DFT results

[GGA-PBEsol] PtNi3Al4(1 1 0) slab (P4/mmm, tetragonal), 4.1 Å slab: WF = 4.90 eV
[GGA-PBE] Ni2SSe(11-20) slab (P-6m2, hexagonal), 3.6 Å slab: WF = 4.82 eV
[GGA-PBE] PdNi(11-20) slab (R-3m, rhombohedral), 8.0 Å slab: WF = 4.40 eV
[r²SCAN] SrAl2Si2(10-11) slab (P-3m1, trigonal), 13.0 Å slab: WF = 3.52 eV
[GGA-PBE] Nb2C (niobium hemicarbide) (P-3m1, trigonal), (10-10) slab, 5.4 Å slab: WF = 3.38 eV
[GGA-PBEsol] HfSeTe, antimony at the tellurium position in a sheet, 1 out of 12: WF = 4.85 eV
[GGA-PBEsol] TiTaS2(1 0 0) slab (Imm2, orthorhombic), 8.2 Å slab: WF = 3.91 eV
[GGA-PBE] Sb2SeTe2, bismuth at the tellurium position (3-fold site) in a sheet, 1 out of 14 (remark: doubtful): WF = 4.61 eV